Computed values

When glassy iron-hafnium-boron (76 at.% Fe, 12 at.% Hf and 12 at.% B) is calculated with r2SCAN (remark: a learned potential made the glass), the material density is 8.86 g cm⁻³.
We ran r2SCAN+rVV10 on amorphous In61Ga29Sn10 oxide (remark: a learned potential made the glass) and found that its material density is 6.413 g cm⁻³, its elastic modulus is 111.151 GPa, its cation coordination number (mean) is 5.343, its mean bond length is 2.081 Å and its per-atom formation energy is -1.838 eV per atom.
We ran r2SCAN on glassy molybdenum-boron (72 at.% Mo and 28 at.% B) (remark: a learned potential made the glass) and found that its material density is 9.06 g cm⁻³.
We ran r2SCAN+rVV10 on germanium-antimony-sulfur glass (8 at.% Ge, 26 at.% Sb and 66 at.% S) (remark: a learned potential made the glass) and found that its material density is 3.54 g cm⁻³.
We ran r2SCAN on glassy zirconium-cobalt (73 at.% Zr and 27 at.% Co) (remark: a learned potential made the glass) and found that its material density is 7.02 g cm⁻³.
When germanium-antimony-selenium glass (29 at.% Ge, 18 at.% Sb and 53 at.% Se) is calculated with r2SCAN+rVV10 (remark: a learned potential made the glass), the material density is 4.88 g cm⁻³.
When indium-antimony-tellurium-selenium glass (12 at.% In, 40 at.% Sb, 27 at.% Te and 21 at.% Se) is calculated with r2SCAN+rVV10 (remark: a learned potential made the glass), the material density is 5.768 g cm⁻³, the elastic modulus is 24.511 GPa, the mean coordination number (MCN) is 2.927, the mean bond length is 2.820 Å and the per-atom formation energy is -0.126 eV per atom.
We ran r2SCAN on glassy copper-zirconium-iron-phosphorus (34 at.% Cu, 23 at.% Zr, 21 at.% Fe and 22 at.% P) (remark: a learned potential made the glass) and found that its material density is 6.99 g cm⁻³.
When La-doped SiO2 glass (9 cation % La) is calculated with r2SCAN+rVV10 (remark: a learned potential made the glass), the material density is 2.672 g cm⁻³, the elastic modulus is 69.020 GPa, the cation coordination number (mean) is 4.153, the mean bond length is 1.725 Å and the per-atom formation energy is -3.024 eV per atom.
When germanium-selenium glass (44 at.% Ge and 56 at.% Se) is calculated with r2SCAN+rVV10 (remark: a learned potential made the glass), the material density is 4.621 g cm⁻³, the elastic modulus is 23.428 GPa, the mean coordination number (MCN) is 2.870, the mean bond length is 2.464 Å and the per-atom formation energy is -0.156 eV per atom.
When Si33.2Sc1.7O57.3N7.8 glass is calculated with a learned potential, the mass density ρm is 2.392 g cm⁻³, the atomic number density is 70.755 atoms/nm³ and the mean coordination number (CN) of cations is 4.043.
When La-doped Ta2O5 glass (23 cation % La) is calculated with r2SCAN+rVV10 (remark: a learned potential made the glass), the material density is 7.41 g cm⁻³.